Simulation summary

At the B3PW91 level, AgBHg2SSe3 in Pmn21 (remark: doubtful: it includes the strain energy of another functional's geometry) shows an energy of mixing from AgHg2BS4 and AgHg2BSe4 in the Pmn21 structure of -5.912 meV/atom.